compound, symmetry, system, theory, result, expt.
Mo2TiSe6, P3m1, "selenium-site arsenic (AsSe) (site 6 of 6), 1 in 24", mBEEF, density of states within about 0.4 eV of the Fermi level 0.291 states/eV per atom, -
gamma′-Co3Ta, -, -, PBEsol, lattice constant a 3.589 Å; density 12.85 g/cm³; mean distance to the nearest neighbour 2.538 Å; shortest distance between two atoms 2.538 Å, "a = 3.647 Å (α, fcc), density 12.25 g/cm³ (α, Cu3Au type, X-ray density, metastable phase, X-ray diffraction)"
GaIn8Ca2, Cmmm, -, PBEsol, density of states within about 0.4 eV of the Fermi level 0.457 states/eV per atom, -
Cs3TaS2Se2, Fmm2, -, r2SCAN, mean electron mass 0.98 m_e, -